1. C12H12N2Te2 in P-1, at 2 GPa: rVV10 (remark: without LO-TO splitting) highest phonon wavenumber at q = 0 (without LO–TO splitting) 3148 1/cm